DFT results

DFT-PBEsol run on orthorhombic Ca2Mg2HfScGe4 (space group Amm2, orthorhombic) finished: lattice constant a = 4.096 Å, lattice constant b = 10.25 Å, lattice constant c = 9.793 Å, density = 5.192 g/cm³, mean distance to the nearest neighbour = 2.713 Å, shortest distance from Ge to its first shell of neighbours = 2.448 Å